DFT results

1. hexagonal barium cobaltite: r2SCAN+U+rVV10 (remark: the magnetic order is undecided) net magnetization 0.20 μB/atom